[LAK on r²SCAN geometries] low-density amorphous InGaZnO₄ (4.75 g/cm³), H atom (neighbours Ga at 1.66 Å (which has 3 O), In at 1.98 Å (3 O); nearest O at 2.77 and 2.80 Å) at an O vacancy holding one H (charge 0; as H on metal; the missing O was bonded to 2 In and 1 Ga; nearest metals Ga at 1.8 Å, In at 2.0 Å, In at 3.0 Å, Zn at 3.1 Å and In at 3.8 Å) (remark: a learned potential made the glass; this form is never the stable one in HSE06): local s spin magnetization inside the PAW sphere = 0.002 electrons